Computed values

When Br$_{6}$ZnZr [R$\bar{3}$] is calculated with PET-OMat-S (machine-learned potential), the formation energy per atom is -1.26 eV/atom.